Compound  Symmetry  System  Functional  Remark  Result
AuCu2Zn  Pmmm  (110) surface, 17.4 Å film  MVS  -  density of states within about 0.2 eV of the Fermi level 0.279 states/eV per atom
cubic N1 Ti3 Zn2 (001) surface  P4132, no. 213  t_film = 8.4 Å  DFT-LDA  -  density of states within about 0.2 eV of the Fermi level 1.029 states/eV per atom
hexagonal N2 Ta1 Y1 (11-20) surface  P63/mmc, no. 194  t_film = 4.7 Å  GGA-PBEsol  -  density of states within about 0.2 eV of the Fermi level 0.566 states/eV per atom
tetragonal Ce1 Cu1 O1 Te1 (100) surface  P4/nmm, no. 129  t_film = 12.1 Å  PBEsol+SOC  doubtful  density of states within about 0.2 eV of the Fermi level 1.792 states/eV per atom; largest spin moment on one atom 0.794 μB; largest orbital moment on one atom, in size 1.014 μB
SnGe3  P2/m  (100) surface, 13.6 Å film, hydrogen-capped  GGA-PBEsol  -  density of states within about 0.2 eV of the Fermi level 0.026 states/eV per atom
rhombohedral Mg1 Rh4 Sb2 Y1 (11-20) surface  R-3m, no. 166  t_film = 4.4 Å  GGA-PBEsol  -  density of states within about 0.2 eV of the Fermi level 0.380 states/eV per atom
Ag6 Au5 Ga1  -  (001) surface slab, film thickness ca. 12 Å, Miller indices {110} in the underlying tetragonal lattice, Cd substitution at the outermost Ag positions  HSEsol  -  density of states within about 0.2 eV of the Fermi level 0.255 states/eV per atom
tetragonal Fe1 Mo2 Ta3 (110) surface  P4/mmm, no. 123  t_film = 8.9 Å  TM  -  density of states within about 0.2 eV of the Fermi level 0.841 states/eV per atom; spin polarisation near the Fermi level 4.87 %; largest spin moment on one atom 1.117 μB
tetragonal Co1 Pd1 Pt4 (110) surface  P4/mmm, no. 123  t_film = 3.8 Å  GGA-PBEsol  -  density of states within about 0.2 eV of the Fermi level 1.661 states/eV per atom; spin polarisation near the Fermi level -13.15 %; largest spin moment on one atom 2.127 μB
orthorhombic Ba1 In2 Ir1 (001) surface  Cmcm, no. 63  t_film = 16.1 Å  WC  -  density of states within about 0.2 eV of the Fermi level 0.549 states/eV per atom
LaIr4Ge6  I-42m  (001) surface, 4.5 Å film  GGA-PBEsol  -  density of states within about 0.2 eV of the Fermi level 0.459 states/eV per atom
orthorhombic palladium tetrafluoride (PdF4)  Cmce, no. 64  -  r2SCAN+D3(BJ)-ATM  -  density of states within about 0.2 eV of the Fermi level 0.431 states/eV per atom
Au2 La8 Pt1  -  (110) surface slab, thickness t ≈ 10 Å (ordered-cell indices), Y substitution at the outermost La sites  r2SCAN meta-GGA  -  density of states within about 0.2 eV of the Fermi level 1.202 states/eV per atom
monoclinic Au3 Bi1 Sn2 (010) surface  P21/m, no. 11  t_film = 6.3 Å  WC  doubtful  density of states within about 0.2 eV of the Fermi level 0.428 states/eV per atom
orthorhombic Co2 Cr1 (001) surface  Cmcm, no. 63  t_film = 5.9 Å  GGA-PBEsol  doubtful  density of states within about 0.2 eV of the Fermi level 1.216 states/eV per atom; spin polarisation near the Fermi level -12.42 %; largest spin moment on one atom 0.984 μB
Ta3Cr  P4/mmm  (110) surface, 6.7 Å film  MS0  -  density of states within about 0.2 eV of the Fermi level 1.288 states/eV per atom
orthorhombic Ca3 Zn4 (010) surface  Immm, no. 71  t_film = 8.8 Å  r2SCAN meta-GGA  -  density of states within about 0.2 eV of the Fermi level 0.785 states/eV per atom
Zn4Al  -  (10-11) film, about 10 Å thick ({733} on the underlying cubic axes), with Li for the outermost Zn  GGA-PBEsol  doubtful  density of states within about 0.2 eV of the Fermi level 0.373 states/eV per atom
cubic Mo1 Ru1 V1 W1 (110) surface  F-43m, no. 216  t_film = 10.8 Å  DFT-LDA  -  density of states within about 0.2 eV of the Fermi level 0.968 states/eV per atom
tetragonal Ca1 Ga2 In2 (100) surface  I4/mmm, no. 139  t_film = 4.6 Å  GGA-PBEsol  doubtful  density of states within about 0.2 eV of the Fermi level 0.537 states/eV per atom
hexagonal Al1 C2 Si1 Ti4 (11-20) surface  P-6m2, no. 187  t_film = 6.1 Å  HSE06 hybrid DFT  -  density of states within about 0.2 eV of the Fermi level 0.427 states/eV per atom
tetragonal Mo1 Zr5 (101) surface  P4/mmm, no. 123  t_film = 6.4 Å  r2SCAN+SOC  -  density of states within about 0.2 eV of the Fermi level 1.194 states/eV per atom
Hf2NiSi2  P4/mbm  (100) surface, 12.3 Å film  vdW-DF-cx  -  density of states within about 0.2 eV of the Fermi level 0.450 states/eV per atom
YbPtSb  F-43m  -  HSE06 hybrid DFT  -  density of states within about 0.2 eV of the Fermi level 0.729 states/eV per atom; mean Fermi velocity 4.644 10⁵ m/s
orthorhombic Mo1 Pt5 (010) surface  Cmmm, no. 65  t_film = 5.9 Å  mBEEF  -  density of states within about 0.2 eV of the Fermi level 1.366 states/eV per atom
TiNb2Ru3  P4/mmm  (110) surface, 6.4 Å film  r2SCAN meta-GGA  -  density of states within about 0.2 eV of the Fermi level 0.757 states/eV per atom
RhZn  Pm-3m  (110) surface, 6.3 Å film  r2SCAN+SOC  -  density of states within about 0.2 eV of the Fermi level 0.816 states/eV per atom
SrCuMnSe3  P21/m  (010) surface, 3.9 Å film  GGA-PBEsol  -  density of states within about 0.2 eV of the Fermi level 0.386 states/eV per atom; spin polarisation near the Fermi level 100 %; largest spin moment on one atom 3.535 μB
Hf2CBi  P63/mmc  (11-20) surface, 8.5 Å film  AM05  doubtful  density of states within about 0.2 eV of the Fermi level 0.494 states/eV per atom
tetragonal Ni1 Ti2 W1  P4/mmm, no. 123  -  DFT-LDA  -  density of states within about 0.2 eV of the Fermi level 0.955 states/eV per atom; mean Fermi velocity 3.083 10⁵ m/s
tetragonal C1 Ge2 (110) surface  I41/amd, no. 141  t_film = 11.0 Å  r2SCAN meta-GGA  -  density of states within about 0.2 eV of the Fermi level 0.254 states/eV per atom
rhombohedral Ge4 Ti6 Zr1 (0001) surface  R-3m, no. 166  t_film = 21.1 Å  r2SCAN+SOC  -  density of states within about 0.2 eV of the Fermi level 0.991 states/eV per atom